Simulation summary

Calculations on a F_C-O_i pair in 4H-SiC in P63mc, no. 186 (4H polytype, charge +1, on the C site with 4 Si at 1.89 Å, atom: F with 2 Si at 1.74 to 1.76 Å and 1 O at 2.07 Å, part of the defect) with HSE06 ΔSCF on r2SCAN geometries (remark: such values missed their lab check, which had only other elements) yield a ΔE_B(F 1s) relative to F_C (q = +1) of -0.06 eV. With HSE06-D3(BJ)//r2SCAN+rVV10, we obtain for the reaction [C2H5O]* + MoCl5 → Cl* + [C2H5O]MoCl4 at a full inhibitor layer of ethanol (bound by EtOH + OH* → C2H5O* + H2O; 3.4 per nm²), less one molecule per cell, on amorphous MoO3 with an OH density of 4.1 nm⁻², as a model of native Mo oxide (1.46 nm² cell) (remark: not checked against measurements; in the adsorbed product the ligand only bridges to the surface; one patch of a glass that a learned potential made) a reaction energy from the separated reactants to the adsorbed products of -1.23 eV. With PBEsol with a finer k-mesh on r2SCAN+rVV10 geometries, we obtain for an MFM capacitor at 0 V (ferroelectric: Pca21 Hf0.5Zr0.5O2 (111), both electrodes: Ag (111)) (6 cation planes thick, ordered alloy, fcc Ag strained to fit the film, abrupt single-domain model, polarization counted from cubic fluorite) (remark: the same calculation in r2SCAN+rVV10 missed its lab check; the electrode is strained by up to 6.6%; an electrode reconstructed; includes any change in the interface's bonding) a Φ_n(P away from electrode) − Φ_n(P toward electrode) of 0.65 eV. Calculations on the aqueous cleavage of the Ta-O bond of TaO(OH)2-OTaO(OH)2 (a cluster model of Ta2O5) by HF with H3O⁺ (3 further explicit waters, etchant at 1 mol/L, its parts already together, a path on which the metal first binds the new group) with r2SCAN-D4/SMD//B3LYP-D4 (remark: this method missed its lab check; includes the metal's uptake of water; the metal may hold too few waters; forms with a further bridge, which can be much lower, were left out) yield a ΔG_RC relative to isolated reactants (T = 25 °C) of -88.3 kJ/mol, an activation free energy from the separated reactants to the first transition state (Ta–F bond formation) at 25 °C of -73.5 kJ/mol, a relative free energy ΔG of IM1 at 25 °C (bond still intact, new ligand other than water at the metal centre, separated reactants taken as zero) of -149.5 kJ/mol, a ΔG(separated reactants → TS2) at 25 °C with 2 H transfers in TS2 of -108.3 kJ/mol, a ΔG of the second intermediate vs. separated reactants (bond intact, new ligand other than H2O on the metal, 25 °C) of -117.5 kJ/mol and a free energy at 25 °C of the third activated complex (cleavage of the Ta-O bond) with the separated reactants taken as zero of -82.6 kJ/mol. Calculations on N on As's site in cubic BAs in F-43m (charge -1, 1 unpaired electron, N relaxed off the site) with hybrid DFT (HSE06) (remark: from a small supercell, whose images affect the defect strongly) yield an on-site IFC of N (softest axis) of 9.7 eV/Å², a middle eigenvalue of the on-site force-constant matrix of N of 27.2 eV/Å² and a largest eigenvalue of the on-site force-constant matrix of N of 27.2 eV/Å². Calculations on an O atom (bonded to 2 Hf at 2.04 to 2.05 Å and 1 La at 2.29 Å; bonded to the added La; 2.0 Å into the monoclinic HfO2 from the interface) at an O vacancy with 2 La in place of 2 Hf beside it (charge -1; spin moment 1 μB; 0.9 Å into the monoclinic HfO2 from the interface) in a stack of monoclinic-phase (001) HfO2 on top of a-SiO2 with PBEsol ΔSCF on HSE06 geometries (remark: atoms' shifts narrowly missed their lab check; one small model of the interface; includes a wider rearrangement of the stack) yield an initial-state component of the O 1s CLS vs. the mean line in the interior of pristine m-HfO2 of -0.69 eV and a final-state (screening) contribution to the O 1s binding-energy shift with respect to the mean peak position inside the monoclinic HfO2 without the defect of -0.05 eV. With ωB97X-D3(BJ), we obtain for the gas-phase reaction MoOF4 + Si(OCH3)(OSiH3)3 → MoO(CH3O)F3 + SiF(OSiH3)3 (second reactant: a molecular model of a methoxy group; surface modeled: silica) a d(Mo-F) for the reacting bond of reactant 1 of 1.84 Å, a Mayer bond order of the reacting Mo-F bond in the first reactant of 0.90, a Hirshfeld partial charge on the Mo atom of the first reactant of 1.13 e, a d(Si–O) of the reacting bond in the second reactant of 1.62 Å, a Mayer bond order (MBO) of the reactive Si–O bond in the second reactant of 1.24 and a Hirshfeld charge of the reacting Si atom in the second reactant of 0.6 e. Calculations on the reaction CH3CCH3* → CH3CCH2* + H* on Si-terminated NiSi2(111) with optB88-vdW//rev-vdW-DF2 (remark: the same calculation in rev-vdW-DF2 missed its lab check) yield an intrinsic activation energy of the surface step, from the adsorbed reactant of 0.43 eV. With DFT (LDA), we obtain for wurtzite ZnO with Mg on 50% of the cation sites (stress-free, one quasi-random Zn24Mg24O48 cell, uniform polarization reversal through the layered hexagonal structure) a P_sp (half the switching charge along c) of 82.7 μC/cm². Calculations on a full inhibitor layer of butyltrihydroxysilane (bound by Si(nBu)(OH)3 → SiC4H11O3* + H*, opening a bond of the surface) on methylated amorphous SiO2 (a model of SiOCH), with 2.8 Si-CH3 and 1.4 OH per nm² (1.45 nm² cell, 2.8 molecules per nm²) with r2SCAN+rVV10 (remark: one patch of a glass that a learned potential made; the slab may have a lower form) yield a ⟨d(O–Si)⟩ for bonds to the surface of 1.61 Å, a mean fragment charge (Bader) for the largest adsorbed piece of a molecule of -0.84 e and a Δμ per cell vs. the uninhibited surface (positive for positive end outward) of -0.26 e Å. With DFT (r2SCAN), we obtain for an O atom (bonded to 2 In and 2 Zn at 1.90 to 2.25 Å) in a-InGaZnO (In:Ga:Zn = 2:1:1) (defect-free, quenched sample 7) (remark: such values missed their lab check; a learned potential made the glass; the sign means little, as η is near 1) a ¹⁷O C_Q of 1.39 MHz and an electric field gradient asymmetry parameter of 0.97. Calculations on the fourth intermediate in the aqueous cleavage of the Ge-N bond of Ge(OH)3-NH2 (a cluster model of the oxidised surface of a nitride of Ge) by H2O2 (keeping its O-O bond) (3 further explicit waters, etchant at 1 mol/L, associative path; at this point: adduct) with ωB97M-V/SMD//B3LYP-D4 yield a Wiberg bond order between the central Ge and the leaving N of 0.46, a net atomic charge of the germanium centre from intrinsic atomic orbitals of 1.70 e and a q_IAO(leaving N) of -0.75 e. Calculations on a N_O-N_O pair in monoclinic HfO2 (charge +1, spin 1/2, on the O site with 3 Hf at a mean 2.08 Å and the O site with 3 Hf at a mean 2.08 Å, about C1 symmetry, nucleus: N with 1 N at 1.36 Å and 3 Hf at 2.19 to 2.20 Å, part of the defect, 1.36 Å from the atom with the most spin) with PBEsol on HSE06 geometries (remark: the sign means little, as η is near 1) yield a ¹⁴N NQCC of 3.31 MHz. With hybrid DFT (HSE06), we obtain for polar Pca2₁ ZrO2 with cation-site V and anion-site N fractions of 12.5% and 6.25% respectively (stress-free, one quasi-random Zr28V4O60N4 cell) (remark: not checked against measurements; the polar phase is strongly distorted; a more distorted form of the stress-free polar phase is lower) a Hill bulk modulus, B_H of 170 GPa and a Hill shear modulus, G_H of 73 GPa. With hybrid DFT (HSE06), we obtain for the point defect C_Si in β-Si3N4 (in its lowest form at each charge) (remark: the supercell may bias an open shell's anisotropy; not checked against measurements) a lowest principal value of the elastic dipole tensor for q = +1, E_F = E_VBM (positive = expansive) of -22.3 eV, a second-largest principal value of the elastic dipole tensor P_ij at q = +1 with the Fermi level at the valence band edge (positive sign for expansion) of -7.7 eV and a largest principal elastic dipole component, q = +1, Fermi level referenced to and set at the VBM (positive sign for lattice dilation) of 5.3 eV. Calculations on tetrakis(tert-butoxo)hafnium adsorbed on a full inhibitor layer of butanethiol (bound by BuSH → C4H9S* + ½ H2; 6.1 per nm²) on bare Cu(111) (1.48 nm² cell) with r2SCAN+rVV10 yield a minimum distance between hydrogen atoms of the molecule and hydrogen atoms of the inhibitors of 2.21 Å, a height of the precursor Hf atom above the topmost heavy atom of the undisturbed layer of 4.4 Å and a net QTAIM (Bader) charge of the adsorbed species of 0.01 e. Calculations on the polar Pca2₁ phase of ZrO2 with 6.25 cat.% Y and compensating vacancies on 1.56% of O sites (stress-free, one quasi-random Zr30Y2O63 cell, uniform polarization reversal with oxygen crossing the cation planes, through Pbcm) with DFT (LDA) (remark: the same calculation in r2SCAN+rVV10 missed its lab check; real films switch at far lower fields) yield a homogeneous-switching coercive field from the path's steepest slope, forward of 16.0 MV/cm and an E_c (intrinsic, max. path slope, backward) of 14.8 MV/cm. With ωB97M-V//ωB97X-D3(BJ), we obtain for gaseous MoO(OH)⁺ (cation of: hydroxooxomolybdenum) a ground-state multiplicity of 3. With harmonic transition-state theory on optB88-vdW//rev-vdW-DF2, we obtain for HCl* dissociation into Cl* and H* on O-precovered, Si-terminated tetragonal MoSi2(112) (14.5 O/nm²) (1.24 nm² cell) (remark: the same calculation in rev-vdW-DF2 missed its lab check on clean surfaces' barriers; the layer has a lower arrangement that the search missed; the surface itself rearranges; the layer rearranges into a higher form than its reference, and a lower one may exist; may include a further rebuilding of the surface) a log₁₀ of the reaction probability per gas-surface collision at 300 °C, without blocking by the layer of -3.7. With hybrid DFT (HSE06), we obtain for polar orthorhombic (Pca21) HfO2 with Al on 12.5% of the cation sites and F on 6.25% of the anion sites (stress-free, one quasi-random Hf28Al4O60F4 cell) (remark: not checked against measurements; a more distorted form of the stress-free polar phase is lower; uncertain, as one strain is very soft) a Hill bulk modulus, B_H of 139 GPa and a Hill shear modulus, G_H of 80 GPa. With r2SCAN-D4//PBE0-D3(BJ), we obtain for the gas-phase reaction TaF4(OEt) → TaF4 + OEt (remark: not checked against measurements) a BDE at 298 K of 429.6 kJ/mol. With r2SCAN-D4/SMD//B3LYP-D4 with 12 explicit outer waters, we obtain for the aqueous equilibrium [VF5(H2O)]²⁻ + F⁻ ⇌ [VF6]³⁻ + H2O (remark: the same calculation in ωB97M-V/SMD missed its lab check; the method's mean absolute error on like measurements is 1.9 log units) a lg K for complex formation at 25 °C of -4.9. Calculations on the etch step (*Ge)(*Si)SiCl2 → the surface without it + SiCl2(g) (SiCl2 leaving; once the site has reacted with 1 Cl2) on Si0.5Ge0.5(100)-(2×1) with its dimer atoms each bearing one Cl (1.22 nm² cell) with HSE06-D3(BJ)//r2SCAN+rVV10 with a ωB97M-V cluster correction (remark: r2SCAN+rVV10 missed its lab check on barriers; a lower path may exist; includes the strain of a crowded layer; no saddle was found; one random arrangement of the alloy) yield an energy barrier of 1.98 eV and an overall activation energy with desorption included, taken as the largest climb from any state to a later one of 1.98 eV. With HSE06 on r2SCAN geometries, we obtain for an O atom (bonded to 3 In; 3.70 Å from the defect) at an O vacancy (charge +2; the missing O was bonded to 3 In and 1 Ga; nearest metals In at 2.4 Å, In at 2.4 Å, In at 2.7 Å, Ga at 3.0 Å and Ga at 3.5 Å) in amorphous InGaO_x (In/Ga = 3/1) (remark: such values missed their lab check; a learned potential made the glass; includes a lasting rearrangement of the glass) a ¹⁷O C_Q of 4.47 MHz. Calculations on the point defect Be_Ga in GaInZnO4 in R3m, no. 160 (ordered model, charge -1, no free-carrier scattering, 1e20 defects/cm³) with PBEsol (partly with r2SCAN force constants) + T-matrix and Boltzmann transport (remark: the same calculation in r2SCAN missed its lab check on dopants that give free carriers; the real, disordered material conducts heat much less well) yield an average inverse relaxation time for phonon-defect scattering at 0.5 THz (mass term only) of 0.0046 ns⁻¹, an average inverse relaxation time for phonon-defect scattering at 1 THz (mass term only) of 0.068 ns⁻¹, an average inverse relaxation time for phonon-defect scattering at 1.5 THz (mass term only) of 0.33 ns⁻¹, an average inverse relaxation time for phonon-defect scattering at 2 THz (mass term only) of 0.90 ns⁻¹, an average inverse relaxation time for phonon-defect scattering at 3 THz (mass term only) of 1.9 ns⁻¹ and an average inverse relaxation time for phonon-defect scattering at 4 THz (mass term only) of 5.9 ns⁻¹. With harmonic transition-state theory on rev-vdW-DF2, we obtain for the reaction Sc(Cp)* → Sc(cyclo[CCHCHCHCH])* + H* on Al/Sc-terminated Al3Sc(111) (remark: this method missed its lab check on barriers) a base-10 logarithm of the forward reaction rate constant in s⁻¹ at 200 °C of 2.2, a base-10 logarithm of the forward reaction rate constant in s⁻¹ at 300 °C of 4.0, a base-10 logarithm of the forward reaction rate constant in s⁻¹ at 400 °C of 5.3 and a 300 °C reverse rate constant per site at unit coverages, log10(k/s⁻¹) of 4.8. Calculations on HF2⁻ attack on a TaO(OH)2-OTaO(OH)2 cluster representing Ta2O5 with Ta–O bond rupture in aqueous medium (3 further explicit waters, etchant at 1 mol/L, a path on which the metal first binds the new group) with ωB97M-V/C-PCM//B3LYP-D4 (remark: this method missed its lab check; rough, as its top isn't a saddle; the metal has fewer neighbors than in many solids, so may react far more easily than its film; the metal may hold too few waters; ωB97M-V's barriers on metals are below measured ones; forms with a further bridge, which can be much lower, were left out) yield an activation free energy at 25 °C (largest rise from the reactants or any earlier minimum) of 111.9 kJ/mol and a log10 of the Eyring rate constant per bond (s⁻¹) at 25 °C and 1 M etchant of -6.8. Calculations on Y_Zr at the 180° domain wall on (100) in polar orthorhombic ZrO2 (space group Pca2_1) (with the tetragonal pattern kept and the polar layers in register, charge -1, defect at (0, 0, 0) of the non-polar parent's cell, one defect per 51 Å² of wall, wall moving with oxygen staying in its cation tetrahedron) with HSE06 on r2SCAN+rVV10 geometries (remark: not checked against measurements; the fixed cell favours places midway through a step; depends on the cell's width; uncorrected for its images' field, which can attract the wall) yield an activation energy of the single wall step that crosses the defect, taken in the easier direction of 0.024 eV, an activation energy for the domain wall to step through the defect (harder direction) of 0.029 eV, a ΔE_barrier for the DW to pass the defect, overall, easier direction of 0.273 eV and an overall energy barrier for the domain wall to pass the defect, harder direction of 0.276 eV. With DFT (PBEsol), we obtain for the band of the As-H stretch of AsH bonded to three Ga (6 modes per cell) on (110) surface of GaAs with one OH group bonded to each outermost gallium and one hydrogen atom to each outermost arsenic (1.4 nm² cell) a d_avg of the bonds involved in the stretching mode of 1.518 Å. With DFT (r2SCAN), we obtain for C on N's site next to a vacancy of N in wurtzite AlN in P63mc (charge +2, atom: Al with 2 N at 1.83 Å and 1 C at 1.85 Å, 1.8 Å from the defect) a net Bader charge on Al in the ground state of 2.23 e and a shift in the QTAIM atomic charge of Al from its value in the defect-free crystal of -0.17 e. Calculations on the polar Pca2₁ phase of HfO2 with 6.25 cat.% Al and compensating vacancies on 1.56% of O sites ((001) film at 0% biaxial strain, one quasi-random Hf30Al2O63 cell, uniform polarization reversal with oxygen crossing the cation planes, through Pbcm) with r2SCAN+rVV10 (remark: this method missed its lab check; real films switch at far lower fields) yield a homogeneous-switching coercive field from the path's steepest slope, forward of 19.4 MV/cm and an E_c (intrinsic, max. path slope, backward) of 15.7 MV/cm. Calculations on an O atom (neighbours Ga at 1.85 Å (which has 4 O), Ga at 1.86 Å (5 O), Ga at 1.96 Å (4 O); 2.92 Å from the defect) at an O vacancy (charge +1; the missing O was bonded to 2 Ga and 1 Zn; nearest metals Ga at 1.8 Å, Ga at 1.9 Å, Zn at 2.6 Å, Ga at 3.5 Å and Ga at 3.8 Å) in amorphous GaZnO_x (Ga/Zn = 1/1) with LAK on r2SCAN geometries (remark: a learned potential made the glass; this form is never the stable one in HSE06) yield a s-like net spin within the atom's PAW radius of 0.004 electrons and an on-site p spin magnetisation within the PAW radius of 0.050 electrons.